Simulation summary

Y2Ni6B, (111) thin film, thickness ≈ 9 Å, indices referred to the ordered cell, La substituted for the outermost Y by DFT-LDA -> DOS within ~0.2 eV of E_F 0.582 states/eV per atom
La6SiGe2Se3 in C2/m, neutral Ge vacancy, 36-atom cell by r²SCAN -> total spin moment per cell 0.003 μ_B, maximum atom-resolved spin moment 0.048 μ_B